{"compound": "amorphous 1:1:4 indium-gallium-zinc oxide", "system": "interstitial H (charge +1)", "method": "r²SCAN", "remark": "not checked against measurements; a learned potential made the glass; with the core hole its sign may differ; most sites include a lasting rearrangement of the glass", "1σ spread of the initial-state O 1s core-level shift over 23 defect sites, each averaged over O within 4 Å of the defect excluding hydroxyl O, referenced to the same atoms without the defect [eV]": 0.06}
{"compound": "amorphous 2:1:3 indium-gallium-zinc oxide", "system": "O vacancy holding one H (charge -1; with two electrons trapped on metals)", "method": "r²SCAN", "remark": "not checked against measurements; a learned potential made the glass; with the core hole its sign may differ; most sites may ionize in a larger cell; some sites aren't minima in HSE06; some sites include a lasting rearrangement of the glass; most sites are probably less stable than at charge +1", "spread (1σ) of the initial-state O 1s BE shift among 25 sites, each the average over O atoms within 4 Å of the defect, relative to the same atoms in the defect-free structure [eV]": 0.07}